Al2La2Ge2C (C2/m) by r2SCAN -> mean Bader basin volume (La) 22.3 Å³, mean Bader basin volume (Al) 7.4 Å³, mean Bader basin volume (Ge) 33.4 Å³, mean Bader basin volume (C) 19.7 Å³
Ti3RuSe6 (R-3) by r2SCAN -> mean Bader basin volume (Ti) 9.8 Å³, mean Bader basin volume (Ru) 15.4 Å³, mean Bader basin volume (Se) 25.3 Å³
Sc2RuCu (P4/mmm) by r2SCAN -> mean Bader basin volume (Sc) 10.7 Å³, mean Bader basin volume (Ru) 24.9 Å³, mean Bader basin volume (Cu) 19.9 Å³
AlGa3Zn2 (Cmmm) by r2SCAN -> mean Bader basin volume (Zn) 17.1 Å³, mean Bader basin volume (Ga) 17.7 Å³, mean Bader basin volume (Al) 14.0 Å³
AgScSnTe3 (P21/m) by r2SCAN+rVV10 -> mean Bader basin volume (Ag) 19.9 Å³, mean Bader basin volume (Sc) 12.0 Å³, mean Bader basin volume (Sn) 25.0 Å³, mean Bader basin volume (Te) 36.9 Å³
Pt2PdMg3Y3 (P-62m) by r2SCAN -> mean Bader basin volume (Y) 16.5 Å³, mean Bader basin volume (Mg) 7.6 Å³, mean Bader basin volume (Pd) 42.2 Å³, mean Bader basin volume (Pt) 38.7 Å³
Mn12Hf (C2) by r2SCAN -> mean Bader basin volume (Hf) 16.4 Å³, mean Bader basin volume (Mn) 14.6 Å³
FeNa4I6F (F-43m) by r2SCAN+U+rVV10 -> mean Bader basin volume (Na) 10.8 Å³, mean Bader basin volume (Fe) 12.3 Å³, mean Bader basin volume (I) 56.1 Å³, mean Bader basin volume (F) 22.9 Å³
Ti3Ir2Zn (P4/mmm) by r2SCAN -> mean Bader basin volume (Ti) 9.7 Å³, mean Bader basin volume (Ir) 21.8 Å³, mean Bader basin volume (Zn) 17.3 Å³
Ag2I2Cl5 (C2/m) by r2SCAN+rVV10 -> mean Bader basin volume (Ag) 19.1 Å³, mean Bader basin volume (I) 38.1 Å³, mean Bader basin volume (Cl) 30.6 Å³
Ta2Ni9Ga (P4/mmm) by r2SCAN -> mean Bader basin volume (Ta) 12.3 Å³, mean Bader basin volume (Ni) 11.6 Å³, mean Bader basin volume (Ga) 11.5 Å³
Ir3CrTi4 (P4/mmm) by r2SCAN -> mean Bader basin volume (Ti) 9.3 Å³, mean Bader basin volume (Cr) 15.8 Å³, mean Bader basin volume (Ir) 21.2 Å³
OsSrF6 (P-1) by r2SCAN -> mean Bader basin volume (Sr) 16.6 Å³, mean Bader basin volume (Os) 11.9 Å³, mean Bader basin volume (F) 12.6 Å³
SnInF3 (Cmc21) by r2SCAN+rVV10 -> mean Bader basin volume (In) 29.1 Å³, mean Bader basin volume (Sn) 21.7 Å³, mean Bader basin volume (F) 13.6 Å³
C12H12N2O2S (P-1) by r2SCAN+rVV10 -> mean Bader basin volume (C) 8.9 Å³, mean Bader basin volume (H) 6.0 Å³, mean Bader basin volume (O) 17.4 Å³, mean Bader basin volume (N) 13.1 Å³, mean Bader basin volume (S) 28.9 Å³
IrCuBi2O6 (P-1) by r2SCAN+U -> mean Bader basin volume (Bi) 17.0 Å³, mean Bader basin volume (Cu) 10.2 Å³, mean Bader basin volume (Ir) 12.0 Å³, mean Bader basin volume (O) 11.7 Å³
Nb3Ti (Fm-3m) by r2SCAN -> mean Bader basin volume (Ti) 12.1 Å³, mean Bader basin volume (Nb) 19.8 Å³
Ni2ErP2 (I4/mmm) by r2SCAN -> mean Bader basin volume (Er) 14.1 Å³, mean Bader basin volume (Ni) 11.3 Å³, mean Bader basin volume (P) 15.8 Å³
ZnMg8N6 (P63/mcm) by r2SCAN -> mean Bader basin volume (Mg) 5.4 Å³, mean Bader basin volume (Zn) 12.2 Å³, mean Bader basin volume (N) 21.8 Å³
GdI (R-3m) by r2SCAN+rVV10 -> mean Bader basin volume (Gd) 29.3 Å³, mean Bader basin volume (I) 42.6 Å³
NiCsBr3 (P63/mmc) by r2SCAN+U+rVV10 -> mean Bader basin volume (Cs) 37.0 Å³, mean Bader basin volume (Ni) 11.0 Å³, mean Bader basin volume (Br) 33.9 Å³
Cs3KZn2Cl8 (P-3m1) by r2SCAN+rVV10 -> mean Bader basin volume (Cs) 40.5 Å³, mean Bader basin volume (K) 18.8 Å³, mean Bader basin volume (Zn) 12.5 Å³, mean Bader basin volume (Cl) 36.2 Å³
AgLa2Si3 (Imm2) by r2SCAN -> mean Bader basin volume (La) 22.6 Å³, mean Bader basin volume (Ag) 23.4 Å³, mean Bader basin volume (Si) 22.2 Å³
Y2CoNi (P21/m) by r2SCAN -> mean Bader basin volume (Y) 17.3 Å³, mean Bader basin volume (Co) 23.7 Å³, mean Bader basin volume (Ni) 23.4 Å³